Computed values

HSE run on PtCoSi₄ (space group R-3m) finished: bulk modulus = 184 GPa
HISS run on Zn₂AgLa (space group F-43m) finished: bulk modulus = 64 GPa
r²SCAN run on Ag₄Tl₂KRbTe₄ (space group C2/m) finished: bulk modulus = 28 GPa
PET-OMat-S (machine-learned potential) run on Al₂Ta₄CN (space group P-3m1) finished: bulk modulus = 183 GPa
SevenNet-l3i5 (machine-learned potential) run on In4AsPSb2 (space group Cm) finished: bulk modulus = 43 GPa
PET-MAD-S 1.6 (machine-learned potential) run on CaBaF₂Br₂ (space group P4mm) finished: bulk modulus = 38 GPa
GGA-PBEsol run on Al₂BeTe₃Se (space group P1) finished: bulk modulus = 40 GPa
PET-OMat-S (machine-learned potential) run on AlGa₂Pt₂ (space group P-3m1) finished: bulk modulus = 135 GPa
GGA-PBEsol run on PdLaGe₂Si (space group I4mm) finished: bulk modulus = 106 GPa
PET-OMat-S (machine-learned potential) run on Bi₂SnZn (space group I-42d) finished: bulk modulus = 35 GPa
PET-OMAD-S (machine-learned potential) run on ZnVNb₄ (space group Amm2) finished: bulk modulus = 151 GPa
PET-OMAD-S (machine-learned potential) run on Al₂GaSc₂N₅ (space group R3m) finished: bulk modulus = 222 GPa